r2SCAN run on Co (cobalt) [Fm-3m], F-O complex (off-center substitutional F at the Co site, interstitial O), 108-site supercell, 2.43 Å apart, sharing no host neighbours, F beside 4 Co, O beside 5 Co (remark: not checked against measurements; r2SCAN overstates cobalt's moment; may include binding to the vacancy beside F; the interaction reaches far, so further shells and periodic images may matter) finished: binding energy (positive for attraction) = 1.232 eV
r2SCAN run on Ru (ruthenium) [P6_3/mmc], substitutional Al-P pair (both on Ru sites), 96-site supercell, 3.81 Å apart, on lattice sites 3.79 Å apart, sharing 4 host neighbours (remark: this method missed its lab check on indium's pairs in Cu and Ag; the interaction reaches far, so further shells and periodic images may matter) finished: binding energy (positive for attraction) = -0.001 eV
PBEsol on rescaled r2SCAN geometries run on Mo (molybdenum) [Im-3m], substitutional Ru-Cl pair (both on Mo sites), 108-site supercell, 3.04 Å apart, on lattice sites 2.73 Å apart, sharing no host neighbours (remark: the same calculation in r2SCAN missed its lab check on indium's pairs in Cu and Ag) finished: binding energy (positive for attraction) = 0.315 eV
PBEsol on rescaled r2SCAN geometries run on NiSi (nickel monosilicide) [Pnma], pair of substitutional As on the Si site and off-centre substitutional C on the Ni site, MnP type structure, 96-site supercell, 3.09 Å apart, on lattice sites 2.39 Å apart, sharing no host neighbours, C beside 4 Si and 1 Ni (remark: not checked against measurements; may include binding to the vacancy beside C; the interaction reaches far, so further shells and periodic images may matter) finished: binding energy (positive for attraction) = 0.254 eV